Calculations on gaseous WO2Cl2⁺ (doublet, cation of: dichlorodioxotungsten) with ωB97X-D3(BJ) yield an angle subtended at W by two O atoms of 100 deg.